1. orthorhombic CrScC2 (space group Pmmn): r²SCAN (remark: the magnetic order is undecided) net magnetization 0.28 μB/atom
2. orthorhombic Ni2Mn (space group Cmmm): r2SCAN, with independent particles film extinction coefficient at 248 nm 2.32, film refractive index at 248 nm 1.56